When Cd$_{2}$SeTe (space group I-42d) (P = 0.5 GPa) is calculated with SevenNet-0+D3(BJ) (machine-learned potential) (remark: without LO-TO splitting), the top optical phonon is 180 cm⁻¹. We ran HSE06 on LaYPtGe (space group Amm2) (remark: without LO-TO splitting) and found that its top optical phonon is 177 cm⁻¹. We ran r2SCAN on Cu$_{10}$SnGe (space group C2/m) (remark: without LO-TO splitting) and found that its top optical phonon is 240 cm⁻¹. When Rh$_{2}$Zr$_{3}$Cd (space group Fmmm) is calculated with PBEsol (remark: without LO-TO splitting), the top optical phonon is 236 cm⁻¹. When hexagonal close-packed Ti ([11-20] axis strained uniaxially by -1%) is calculated with GFN1-xTB (tight binding) (remark: without LO-TO splitting), the top optical phonon is 307 cm⁻¹. When Ag$_{2}$WS$_{4}$ (space group I-42m) is calculated with LDA (remark: without LO-TO splitting), the top optical phonon is 450 cm⁻¹. We ran PBEsol on orthorhombic LaGaO$_{3}$ (remark: without LO-TO splitting) and found that its top optical phonon is 682 cm⁻¹. We ran PET-OMat-S (machine-learned potential) on GeS$_{2}$ (space group I-42d) (remark: without LO-TO splitting) and found that its top optical phonon is 383 cm⁻¹. We ran HISS on CaZnGe (space group P6$_{3}$/mmc) (remark: without LO-TO splitting) and found that its top optical phonon is 243 cm⁻¹. When Hf$_{2}$SnS$_{5}$Te (space group P1) is calculated with r2SCAN+D3(BJ) (remark: without LO-TO splitting), the top optical phonon is 323 cm⁻¹. When CdGa4Sb4Te (space group R3m) is calculated with r2SCAN (remark: without LO-TO splitting), the top optical phonon is 221 cm⁻¹. When L12 TaAl$_{3}$ is calculated with HSE06 (remark: without LO-TO splitting), the top optical phonon is 339 cm⁻¹. When Na2InGaH4 (space group Amm2) (+2.4% uniaxial strain along [001]) is calculated with PET-OMat-S (machine-learned potential) (remark: without LO-TO splitting), the top optical phonon is 1580 cm⁻¹. We ran PBEsol on Mg$_{2}$PdSi$_{2}$ (space group P4/mbm) (remark: without LO-TO splitting) and found that its top optical phonon is 429 cm⁻¹. We ran PBEsol on Ti$_{4}$ZnInN$_{2}$ (space group P-6m2) (-3% [1-100] uniaxial strain, lateral dimensions fixed) (remark: without LO-TO splitting) and found that its top optical phonon is 653 cm⁻¹. We ran HSE06 on MgIn3 (space group I4/mmm) (remark: without LO-TO splitting) and found that its top optical phonon is 160 cm⁻¹.